{"formula": "Lu2CdS4", "sg": "Fd-3m, no. 227", "xc": "PBE", "B_0 [GPa]": 66}